Simulation summary

Q: What does DFT (r2SCAN) give for Na3LiNb4O12 (C2) (+1.5% biaxial strain in the (001) plane)?
A: The average volume per atom is 13.8 Å3/atom.

Task: estimate the DFT (PBE) result for SrCdF₄ (P4/mmm).
Answer: bulk modulus B0 78 GPa